[r²SCAN] Co2HfLu (Fm-3m): cell volume per atom = 16.6 Å³/atom
[the study of a defect (r2SCAN+rVV10, against HSE06's band edges)] RbIF (I4/mmm), H interstitial defect (H_i): E_f(defect) at E_F = (E_V + E_C)/2 for the most favorable chemical potentials = 1.54 eV
[r²SCAN] La2Rh3Si5 (Ibam): density = 6.90 g/cc, signed distance to the hull of all other phases (positive above) = -1 meV atom⁻¹, cohesive energy per atom = 5.75 eV per atom, electronic density of states at the Fermi level N(E_F) = 0.49 per eV per atom
[ΔSCF with r2SCAN (spin-purified singlet)] hBN with C on B(-1,0) B(0,0) B(1,0) B(1,1) N(-1,-1) N(0,-1) N(1,0) and Be on B(0,1) at (0, +1)% strain: photon energy of the ZPL = 2.701 eV
[PET-MAD, by classical dynamics] ordered RbBa0.5Ca0.5F3 (P21), element: F, temperature: 800, vacancies: 0 (remark: an upper limit): log10 of the F tracer diffusivity (or its upper bound) at 800 K in the defect-free crystal from universal MLIP molecular dynamics = -5.48 cm²/s, log10 of the F-ion conductivity (or its upper bound) at 800 K in the defect-free crystal from MD with a universal machine-learning potential = -1.15 S/cm
[r²SCAN] Zn4Cu2Rh2Y3 (Immm): density = 7.22 g/cc, cohesive energy per atom = 3.84 eV per atom, electronic density of states at the Fermi level N(E_F) = 0.483 per eV per atom
[our DFT code (LDA, charged gate)] F/Ge2Si4/methyl film carrying 1.2×10¹³ electrons/cm²: Stark-effect gap shift ΔE_g = 185 meV, capacitive equivalent thickness = 1.97 nm
[r²SCAN] Ca2GaPaO6 (P21/c): total magnetic moment per atom = 0.00 Bohr magnetons per atom
[the study of a defect (r2SCAN, against HSE06's band edges)] Li3AlN2 (lithium aluminum nitride) (Ia-3), H interstitial defect (H_i): ΔE_form(H_i, q = +1) at the VBM = -0.63 eV, E_f(defect) at E_F = (E_V + E_C)/2 for the most favorable chemical potentials = 1.45 eV
[GGA-PBEsol] Os/Co2/Re1/Cu2 at −0.8% strain: E_strain (magnet + cap) = 1.70 J m-2
[r²SCAN] TaO5As (P212121): enthalpy of formation = -2.22 eV per atom
[our DFT code (PBEsol+U)] single hole in the rutile polymorph of SnO2 subjected to −2% and −2% strains: energy lowering from the delocalized to the self-trapped state = 0.782 eV, hopping barrier height = 0.470 eV, optical depth of the localised level = 2.27 eV
[diode avalanche simulation with ionisation coefficients from HSE06-matched PBE bands and PBE phonons] 0.5 µm In4AsP3 region doped to a level of 5 × 10¹⁶ per cm³: V_(BR) = 23.8 V
[r²SCAN] PtMg2F2 (P-3m1): density = 6.88 g/cc, signed distance to the hull of all other phases (positive above) = 326 meV atom⁻¹, cohesive energy per atom = 4.51 eV per atom, electronic density of states at the Fermi level N(E_F) = 0.17 per eV per atom
[rev-vdW-DF2] Ba2LaN2 (R-3m): cell volume per atom = 26.8 Å³/atom
[r²SCAN] Rh4LaCsGe4 (P4/nmm): cell volume per atom = 22.0 Å³/atom
[r²SCAN] SnZnP14 (Pnma): total magnetic moment per atom = 0.00 Bohr magnetons per atom
[GGA-PBE] fluorite-type niobium dihydride: density = 6.65 g/cc, signed distance to the hull of all other phases (positive above) = -133 meV atom⁻¹, cohesive energy per atom = 4.09 eV per atom, electronic density of states at the Fermi level N(E_F) = 0.33 per eV per atom; vs experiment: cohesive energy 4.13 eV per atom
[GGA-PBEsol] cation-first InP/InAs interface with InAs under −0.65% strain: magnitude of the barrier strain = 2.88 %
[HSE06+D3] AlScAs2 (I-42d): theoretical bandgap = 1.92 eV
[VASP (r2SCAN)] +0.6%-strained GaP with magnesium doping of 1.5×10¹³ cm⁻³ (remark: the next with an even envelope): level spacing ΔE (ground to next level) = 33.3 meV
[r²SCAN] LaUS2 (R-3m): enthalpy of formation = -2.07 eV per atom
[HSE06+D3] Sc2CO (I41/amd): total magnetic moment per atom = 0.00 Bohr magnetons per atom
[HSE] kyawthuite (bismuth antimonate): theoretical smallest direct band-gap energy E_g,dir = 4.30 eV